Calculated properties

Task: estimate the PET-OMAD-S (machine-learned potential) result for SrCd₄Se₂S₃ (space group Immm).
Answer: heat of formation -0.80 eV per atom

Task: estimate the SevenNet-l3i5 (machine-learned potential) result for Mg₃Ir₂PdIn₃ (space group P-62m).
Answer: heat of formation -0.36 eV per atom

Task: estimate the DFT-PBEsol result for SrAg₂S₂ (space group P-3m1).
Answer: heat of formation -0.91 eV per atom

Q: What does DFT (LDA) give for Cu4ZnSn (space group F-43m) (remark: doubtful: it includes the strain energy of another functional's geometry)?
A: The heat of formation is 0.02 eV per atom.

Task: estimate the PET-OMAD-S (machine-learned potential) result for BeZnS2 (space group Cm).
Answer: heat of formation -0.95 eV per atom

Task: estimate the PET-OMat-S (machine-learned potential) result for PtRh₄Ti₅ (space group P4/mmm).
Answer: heat of formation -0.74 eV per atom

Task: estimate the DFT (LDA) result for InGaAl3N5 (space group R3m).
Answer: heat of formation -1.18 eV per atom

Q: What does DFT-PBEsol give for PtAg₂Cu₃ (space group P2/m)?
A: The heat of formation is 0.01 eV per atom.

Task: estimate the DFT-HSE06 result for Li₃CrMo₂O₆ (space group C2/m) (remark: not the ground state; doubtful: it includes the strain energy of another functional's geometry).
Answer: heat of formation -2.01 eV per atom

Q: What does MACE-MPA-0 (machine-learned potential) give for Zr3HfZn4 (space group P4/mmm)?
A: The heat of formation is -0.26 eV per atom.

Q: What does DFT-HSE06 give for Ca₂Zn₃ (space group P-3m1) (remark: doubtful: it includes the strain energy of another functional's geometry)?
A: The heat of formation is -0.14 eV per atom.

Q: What does DFT-PBEsol give for ordered SrTe₀.₂₅Se₀.₇₅ (space group R-3m)?
A: The heat of formation is -1.99 eV per atom.

Task: estimate the r²SCAN+SOC result for SrPtP (space group P-6m2).
Answer: heat of formation -1.22 eV per atom

Q: What does DFT-HSE06 give for TiIr₃ (space group P6₃/mmc) (remark: doubtful: it includes the strain energy of another functional's geometry)?
A: The heat of formation is -0.80 eV per atom.

Task: estimate the DFT-HSE06 result for SrMgCu2Hg2 (space group P-3m1).
Answer: heat of formation -0.26 eV per atom

Q: What does DFT-HSE06 give for RbLiZnS2 (space group C2/c)?
A: The heat of formation is -1.21 eV per atom.